First-principles data

## NaOH·H2O (P21/c)
DFT (r2SCAN) results
net magnetization: 0.00 μB per atom

## Al4SiC4 (I-42m)
HSE06 with spin-orbit coupling results
minimum direct gap minus fundamental gap from HSE06 with spin-orbit coupling: 0.23 eV
E_g(HSE06) − E_g(HSE06+SOC): 0.00 eV